Simulation summary

Task: estimate the DFT (LDA) result for CuPdAs (P4/nmm, tetragonal).
Answer: atomic volume 14.3 Å3/atom

Task: estimate the MACE-MPA-0 (machine-learned potential) result for Nb2Pd (C2/m).
Answer: atomic volume 17.0 Å3/atom

Q: What does DFT-r2SCAN give for CsLi3Br4 (Pm-3m) (remark: doubtful: it includes the strain energy of another functional's geometry)?
A: The formation energy from the elements is -1.59 eV per atom.

Task: estimate the DFT-HSE06 result for Al4NAs2Bi (I-4, tetragonal).
Answer: calculated energy band gap 0.30 eV